With RPBE, we obtain for the (010) surface of W4Co2InSn in Cmcm (slab: large) a RPBE-calculated adsorption energy E_ads for NH3 of -0.44 eV. Calculations on GaCoW2(001) surface in P4/nmm (slab: large) with RPBE yield a RPBE-calculated adsorption energy E_ads for NH3 of -0.51 eV. With RPBE, we obtain for ZrSiAs(001) surface in P4/nmm (slab: large) a RPBE-calculated adsorption energy E_ads for NH3 of -0.26 eV. With RPBE, we obtain for iridium ditelluride(100) surface in Pa-3 (slab: large) a RPBE-calculated adsorption energy E_ads for NH3 of -0.21 eV.